Calculated properties

Q: What does r2SCAN give for ZnMgGeO<sub>4</sub> [Imma]?
A: The formation enthalpy is -2.14 eV per atom.

Q: What does r2SCAN give for WNb<sub>3</sub> [Fm-3m]?
A: The formation enthalpy is -0.02 eV per atom.

Task: estimate the r2SCAN result for Nb<sub>5</sub>H<sub>4</sub> [I4/m].
Answer: formation enthalpy -0.24 eV per atom

Q: What does r²SCAN+rVV10 give for Bi<sub>2</sub>Sc<sub>2</sub>Sr<sub>2</sub>As [I4/mmm]?
A: The formation enthalpy is -1.09 eV per atom.